Computed values

Within DFT (r2SCAN), tetragonal PdRb3H5 (P4/mbm) is found to have a Rb c-axis RMS displacement at 298 K of 0.190 Å, a root mean square atomic displacement (Rb, ⊥ c, 298 K) of 0.191 Å, a Pd c-axis RMS displacement at 298 K of 0.137 Å, a root mean square atomic displacement (Pd, ⊥ c, 298 K) of 0.148 Å, a H c-axis RMS displacement at 298 K of 0.214 Å and a root mean square atomic displacement (H, ⊥ c, 298 K) of 0.251 Å.

tetragonal GaCu2BS4 (I-4) was studied in DFT (r2SCAN), where its clamped-ion dielectric permittivity ε(∞) equals 7.51, its lattice contribution to the static dielectric constant equals 2.00, its refractive index equals 2.74, its Δn equals 0.011, its reflectance in the transparent region below the gap equals 0.217 and its electronic polarisability equals 21.3 Å³ per formula unit.

Within HSE06 with spin–orbit coupling, hole carriers in monoclinic V3ScO9 (C2/c) (remark: The holes are so heavy that they may hop rather than move in bands, which the calculation assumes) is found to have a Seebeck coefficient S at T = 900 K and doping concentration 1e+18 cm⁻³ of 840 μV/K, a Seebeck coefficient S at T = 900 K and doping concentration 1e+19 cm⁻³ of 642 μV/K, a Seebeck coefficient S at T = 900 K and doping concentration 1e+20 cm⁻³ of 443 μV/K and a Seebeck coefficient S at T = 900 K and doping concentration 1e+21 cm⁻³ of 244 μV/K.

SrMgF4 (Cmc21) was studied in DFT (r2SCAN), where its ε(0) equals 10.2.

Conduction-band electrons in tetragonal Pt4Ti2ZrSb4 (I-42m) was studied in r²SCAN with spin–orbit coupling (remark: The undoped crystal's own electrons and holes change the coefficient by 10 μV/K or more up to 10¹⁹ per cm³ at 900 K, and the second set's often at heavier doping and lower temperature too. Those values hang on the gap, and on giving electrons and holes the same relaxation time. HSE06 gives these bands a gap of 1.40 eV), where its Seebeck coefficient S at T = 300 K and doping concentration 1e+18 cm⁻³ equals -516 μV/K, its Seebeck coefficient S at T = 300 K and doping concentration 1e+19 cm⁻³ equals -321 μV/K, its Seebeck coefficient S at T = 300 K and doping concentration 1e+20 cm⁻³ equals -153 μV/K and its Seebeck coefficient S at T = 300 K and doping concentration 1e+21 cm⁻³ equals -63 μV/K.

Electrons in BiCuPtS3 (P212121) was studied in r²SCAN with spin–orbit coupling (remark: The undoped crystal's own electrons and holes change the coefficient by 10 μV/K or more up to 10¹⁹ per cm³ at 600 K and up to 10²⁰ at 900 K, and the second set's often at heavier doping and lower temperature too. Those values hang on the gap, and on giving electrons and holes the same relaxation time. r2SCAN usually makes a gap too narrow. HSE06 gives these bands a gap of 0.96 eV), where its peak relaxation-time-normalized power factor at 300 K with S at least 100 μV K⁻¹ in absolute value equals 4.6 ×10¹⁰ W/(m K² s).

cubic Pt2Mn2O7 (Fd-3m) was studied in r²SCAN+U, where its 1D u_rms(Mn) at 0 K equals 0.043 Å, its 1D u_rms(Pt) at 0 K equals 0.024 Å and its 1D u_rms(O) at 0 K equals 0.054 Å.

Within hybrid DFT (HSE06), CaB4O7 (Pmn21) is found to have a clamped-ion dielectric permittivity ε(∞) of 2.96, a refractive index of 1.72, a Δn of 0.006, a reflectance in the transparent region below the gap of 0.070 and an electronic polarisability of 9.13 Å³ per formula unit.

orthorhombic InTaO4 (indium orthotantalate) (Pnc2) was studied in DFT (r2SCAN), where its centroid of the In-projected phonon DOS equals 175 cm-1, its centroid of the Ta-projected phonon DOS equals 180 cm-1 and its centroid of the O-projected phonon DOS equals 456 cm-1.

Within HSE06 with spin–orbit coupling, SbSe2 (C2/m) is found to have a Seebeck coefficient S (undoped, DOS scattering, 600 K) of -876 μV/K and a Seebeck coefficient S (undoped, DOS scattering, 900 K) of -568 μV/K.

Sm3Si6N11 (P4bm) was studied in DFT (r2SCAN) (remark: without LO-TO splitting), where its highest phonon wavenumber at q = 0 (without LO–TO splitting) equals 1181 cm-1.

Within r²SCAN with spin–orbit coupling, conduction-band electrons in cubic In2Zn5Ba3O11 (F-43m) is found to have a Seebeck coefficient S at T = 300 K and doping concentration 1e+18 cm⁻³ of -331 μV/K, a Seebeck coefficient S at T = 300 K and doping concentration 1e+19 cm⁻³ of -150 μV/K and a Seebeck coefficient S at T = 300 K and doping concentration 1e+20 cm⁻³ of -41 μV/K.